DFT-HSE06 gives the cesium 3d5/2 core state in cesium chromium chloride CsCrCl3 in C2/c, monoclinic a VBM-referenced binding energy (BE) of 719.90 eV.

DFT-r2SCAN gives the gallium 2p core state in chalcopyrite-ordered GaInAs2 (reference: gallium, in space group 64) a VBM-referenced binding energy (BE) of 1116.62 eV, a shift in binding energy of 0.22 eV, an initial-state component of the XPS chemical shift of -0.35 eV and a final-state relaxation component of ΔBE of 0.57 eV.

r²SCAN+U gives the fluorine 1s core state in vanadium fluoride VF4 in P21/c, monoclinic a VBM-referenced binding energy (BE) of 682.81 eV.

DFT-HSE06 predicts that the niobium 3d5/2 core state in NbCuO3F in P-1, triclinic has a VBM-referenced binding energy (BE) of 203.10 eV.